Calculated properties

HfO2 (Pca2₁) doped with Ti at 12.5% of the cation sublattice ((001) film at 0% biaxial strain, one quasi-random Hf28Ti4O64 cell, uniform polarization reversal with oxygen crossing the cation planes, through Pbcm) was studied in r2SCAN+rVV10 (remark: this method missed its lab check; real films switch at far lower fields), where its intrinsic coercive field from the maximum slope of the switching path, forward equals 15.5 MV/cm and its theoretical intrinsic coercivity from the steepest slope of the polarization-reversal path, backward equals 15.5 MV/cm.

Within r²SCAN, polar orthorhombic (Pca21) HfO2 with Sc on 12.5% of the cation sites and compensating vacancies on 3.12% of the O sites ((001) film at -2% biaxial strain, one quasi-random Hf28Sc4O62 cell, uniform polarization reversal with the polar and spacer layers swapping roles) (remark: the same calculation in r2SCAN+rVV10 missed its lab check; real films switch at far lower fields) is found to have an intrinsic coercive field from the maximum slope of the switching path, forward of 12.1 MV/cm and a theoretical intrinsic coercivity from the steepest slope of the polarization-reversal path, backward of 11.9 MV/cm.

Within r2SCAN+rVV10, polar orthorhombic (Pca21) ZrO2 with V on 12.5% of the cation sites and N on 6.25% of the anion sites (stress-free, one quasi-random Zr28V4O60N4 cell, uniform polarization reversal through the tetragonal structure) (remark: this method missed its lab check; the polar phase is strongly distorted; a more distorted form of the stress-free polar phase is lower; real films switch at far lower fields) is found to have an intrinsic coercive field from the maximum slope of the switching path, forward of 19.3 MV/cm and a theoretical intrinsic coercivity from the steepest slope of the polarization-reversal path, backward of 12.6 MV/cm.

Within r2SCAN+rVV10, cation-deficient wurtzite Zn0.67Mg0.33O with 4.17% of cation sites vacant to compensate Ti on 4.17% of cation sites (stress-free, one quasi-random Zn28Mg16Ti2O48 cell, uniform polarization reversal through the layered hexagonal structure) (remark: this method missed its lab check; real films switch at far lower fields) is found to have an intrinsic coercive field from the maximum slope of the switching path, forward of 2.7 MV/cm and a theoretical intrinsic coercivity from the steepest slope of the polarization-reversal path, backward of 5.4 MV/cm.

wurtzite AlN co-doped with Ga (16.7% of cation sites) and Y (16.7% of cation sites) (stress-free, one quasi-random Al32Ga8Y8N48 cell, uniform polarization reversal through the layered hexagonal structure) was studied in LDA (remark: the same calculation in r2SCAN+rVV10 missed its lab check; real films switch at far lower fields), where its intrinsic coercive field from the maximum slope of the switching path, forward equals 26.1 MV/cm and its theoretical intrinsic coercivity from the steepest slope of the polarization-reversal path, backward equals 26.1 MV/cm.

Within PBEsol, polar orthorhombic (Pca21) Hf0.5Zr0.5O2 with Ce on 12.5% of the cation sites ((111) film at +2% biaxial strain, one quasi-random Hf14Zr14Ce4O64 cell, uniform polarization reversal with oxygen crossing the cation planes, through Pbcm) (remark: the same calculation in r2SCAN+rVV10 missed its lab check; real films switch at far lower fields) is found to have an intrinsic coercive field from the maximum slope of the switching path, forward of 15.3 MV/cm and a theoretical intrinsic coercivity from the steepest slope of the polarization-reversal path, backward of 15.7 MV/cm.

Be-substituted polar orthorhombic ZrO2 with Be on 3.12% of cation sites and 1.56% of the O sites vacant to compensate it ((001) film at 0% biaxial strain, one quasi-random Zr31BeO63 cell, uniform polarization reversal with the polar and spacer layers swapping roles) was studied in r2SCAN+rVV10 (remark: this method missed its lab check; real films switch at far lower fields), where its intrinsic coercive field from the maximum slope of the switching path, forward equals 7.1 MV/cm and its theoretical intrinsic coercivity from the steepest slope of the polarization-reversal path, backward equals 8.1 MV/cm.

Within r²SCAN, wurtzite AlN co-doped with Ca (8.33% of cation sites) and Hf (8.33% of cation sites) ((0001) film at 0% biaxial strain, one quasi-random Al40Ca4Hf4N48 cell, uniform polarization reversal through the layered hexagonal structure) (remark: the same calculation in r2SCAN+rVV10 missed its lab check; real films switch at far lower fields) is found to have an intrinsic coercive field from the maximum slope of the switching path, forward of 31.7 MV/cm and a theoretical intrinsic coercivity from the steepest slope of the polarization-reversal path, backward of 30.1 MV/cm.

Pca2₁ Hf0.5Zr0.5O2 with Y on 12.5% and W on 6.25% of the cation sites (stress-free, one quasi-random Hf13Zr13Y4W2O64 cell, uniform polarization reversal through the tetragonal structure) was studied in PBEsol (remark: the same calculation in r2SCAN+rVV10 missed its lab check; real films switch at far lower fields), where its intrinsic coercive field from the maximum slope of the switching path, forward equals 11.7 MV/cm and its theoretical intrinsic coercivity from the steepest slope of the polarization-reversal path, backward equals 8.6 MV/cm.

wurtzite AlN co-doped with Ga (12.5% of cation sites) and La (12.5% of cation sites) (stress-free, one quasi-random Al36Ga6La6N48 cell, uniform polarization reversal through the layered hexagonal structure) was studied in PBEsol (remark: the same calculation in r2SCAN+rVV10 missed its lab check; real films switch at far lower fields), where its intrinsic coercive field from the maximum slope of the switching path, forward equals 28.1 MV/cm and its theoretical intrinsic coercivity from the steepest slope of the polarization-reversal path, backward equals 28.1 MV/cm.

Within r²SCAN, cation-deficient wurtzite ZnO with 6.25% of cation sites vacant to compensate Sc on 12.5% of cation sites (stress-free, one quasi-random Zn39Sc6O48 cell, uniform polarization reversal through the layered hexagonal structure) (remark: the same calculation in r2SCAN+rVV10 missed its lab check; real films switch at far lower fields) is found to have an intrinsic coercive field from the maximum slope of the switching path, forward of 9.5 MV/cm and a theoretical intrinsic coercivity from the steepest slope of the polarization-reversal path, backward of 5.7 MV/cm.

Within PBEsol, Sr-substituted polar orthorhombic HfO2 with Sr on 6.25% of cation sites and 3.12% of the O sites vacant to compensate it ((111) film at +2% biaxial strain, one quasi-random Hf30Sr2O62 cell, uniform polarization reversal with oxygen crossing the cation planes, through Pbcm) (remark: the same calculation in r2SCAN+rVV10 missed its lab check; the polar phase is strongly distorted; real films switch at far lower fields) is found to have an intrinsic coercive field from the maximum slope of the switching path, forward of 18.3 MV/cm and a theoretical intrinsic coercivity from the steepest slope of the polarization-reversal path, backward of 18.4 MV/cm.

Pca2₁ Hf0.5Zr0.5O2 with Al on 6.25% and Ta on 6.25% of the cation sites ((001) film at -2% biaxial strain, one quasi-random Hf14Zr14Al2Ta2O64 cell, uniform polarization reversal through the tetragonal structure) was studied in r2SCAN+rVV10 (remark: this method missed its lab check; the tetragonal structure is distorted; real films switch at far lower fields), where its intrinsic coercive field from the maximum slope of the switching path, forward equals 15.2 MV/cm and its theoretical intrinsic coercivity from the steepest slope of the polarization-reversal path, backward equals 18.0 MV/cm.

Within r2SCAN+rVV10, polar orthorhombic (Pca21) Hf0.5Zr0.5O2 with Sc on 6.25% of the cation sites and W on 3.12% of the cation sites (stress-free, one quasi-random Zr15Hf14Sc2WO64 cell, uniform polarization reversal with oxygen crossing the cation planes, through Pbcm) (remark: this method missed its lab check; real films switch at far lower fields) is found to have an intrinsic coercive field from the maximum slope of the switching path, forward of 15.7 MV/cm and a theoretical intrinsic coercivity from the steepest slope of the polarization-reversal path, backward of 15.7 MV/cm.

Pca2₁ HfO2 with Al on 6.25% and Nb on 6.25% of the cation sites ((001) film at 0% biaxial strain, one quasi-random Hf28Al2Nb2O64 cell, uniform polarization reversal with oxygen crossing the cation planes, through Pbcm) was studied in r2SCAN+rVV10 (remark: this method missed its lab check; real films switch at far lower fields), where its intrinsic coercive field from the maximum slope of the switching path, forward equals 16.1 MV/cm and its theoretical intrinsic coercivity from the steepest slope of the polarization-reversal path, backward equals 16.1 MV/cm.

wurtzite GaN with Ca on 25% of the cation sites and Sn on 25% of the cation sites (stress-free, one quasi-random Ga24Ca12Sn12N48 cell, uniform polarization reversal through the layered hexagonal structure) was studied in r²SCAN (remark: the same calculation in r2SCAN+rVV10 missed its lab check; real films switch at far lower fields), where its intrinsic coercive field from the maximum slope of the switching path, forward equals 24.9 MV/cm and its theoretical intrinsic coercivity from the steepest slope of the polarization-reversal path, backward equals 22.4 MV/cm.

Within r2SCAN+rVV10, Pca2₁ HfO2 with La on 3.12% and V on 3.12% of the cation sites (stress-free, one quasi-random Hf30LaVO64 cell, uniform polarization reversal through the tetragonal structure) (remark: this method missed its lab check; the tetragonal structure is distorted; real films switch at far lower fields) is found to have an intrinsic coercive field from the maximum slope of the switching path, forward of 17.8 MV/cm and a theoretical intrinsic coercivity from the steepest slope of the polarization-reversal path, backward of 14.1 MV/cm.

wurtzite AlN co-doped with Ca (8.33% of cation sites) and Ti (8.33% of cation sites) ((0001) film at +3% biaxial strain, one quasi-random Al40Ca4Ti4N48 cell, uniform polarization reversal through the layered hexagonal structure) was studied in PBEsol (remark: the same calculation in r2SCAN+rVV10 missed its lab check; real films switch at far lower fields), where its intrinsic coercive field from the maximum slope of the switching path, forward equals 15.5 MV/cm and its theoretical intrinsic coercivity from the steepest slope of the polarization-reversal path, backward equals 14.2 MV/cm.

Within r2SCAN+rVV10, La-substituted polar orthorhombic ZrO2 with La on 6.25% of cation sites and 1.56% of the O sites vacant to compensate it ((111) film at -1% biaxial strain, one quasi-random Zr30La2O63 cell, uniform polarization reversal with the polar and spacer layers swapping roles) (remark: this method missed its lab check; real films switch at far lower fields) is found to have an intrinsic coercive field from the maximum slope of the switching path, forward of 6.3 MV/cm and a theoretical intrinsic coercivity from the steepest slope of the polarization-reversal path, backward of 3.1 MV/cm.

Cd-substituted wurtzite ZnS (8.33% cation-site substitution) (stress-free, one quasi-random Zn44Cd4S48 cell, uniform polarization reversal through the layered hexagonal structure) was studied in r2SCAN+rVV10 (remark: this method missed its lab check; real films switch at far lower fields), where its intrinsic coercive field from the maximum slope of the switching path, forward equals 33.0 MV/cm and its theoretical intrinsic coercivity from the steepest slope of the polarization-reversal path, backward equals 33.1 MV/cm.

Within PBEsol, Mg-substituted polar orthorhombic Hf0.5Zr0.5O2 with Mg on 6.25% of cation sites and 3.12% of the O sites vacant to compensate it ((111) film at +2% biaxial strain, one quasi-random Hf15Zr15Mg2O62 cell, uniform polarization reversal through the tetragonal structure) (remark: the same calculation in r2SCAN+rVV10 missed its lab check; the tetragonal structure is distorted; real films switch at far lower fields) is found to have an intrinsic coercive field from the maximum slope of the switching path, forward of 7.7 MV/cm and a theoretical intrinsic coercivity from the steepest slope of the polarization-reversal path, backward of 9.2 MV/cm.

wurtzite AlN co-doped with Zn (16.7% of cation sites) and Ti (16.7% of cation sites) ((0001) film at +1% biaxial strain, one quasi-random Al32Zn8Ti8N48 cell, uniform polarization reversal through the layered hexagonal structure) was studied in r2SCAN+rVV10 (remark: this method missed its lab check; real films switch at far lower fields), where its intrinsic coercive field from the maximum slope of the switching path, forward equals 24.4 MV/cm and its theoretical intrinsic coercivity from the steepest slope of the polarization-reversal path, backward equals 23.5 MV/cm.

Within r2SCAN+rVV10, Al-substituted polar orthorhombic Hf0.5Zr0.5O2 with Al on 6.25% of cation sites and 1.56% of the O sites vacant to compensate it ((001) film at +1% biaxial strain, one quasi-random Hf15Zr15Al2O63 cell, uniform polarization reversal with oxygen crossing the cation planes, through Pbcm) (remark: this method missed its lab check; real films switch at far lower fields) is found to have an intrinsic coercive field from the maximum slope of the switching path, forward of 18.2 MV/cm and a theoretical intrinsic coercivity from the steepest slope of the polarization-reversal path, backward of 15.2 MV/cm.

Within PBEsol, Nd-substituted polar orthorhombic ZrO2 with Nd on 6.25% of cation sites and 1.56% of the O sites vacant to compensate it ((001) film at 0% biaxial strain, one quasi-random Zr30Nd2O63 cell, uniform polarization reversal through the tetragonal structure) (remark: the same calculation in r2SCAN+rVV10 missed its lab check; real films switch at far lower fields) is found to have an intrinsic coercive field from the maximum slope of the switching path, forward of 7.0 MV/cm and a theoretical intrinsic coercivity from the steepest slope of the polarization-reversal path, backward of 3.4 MV/cm.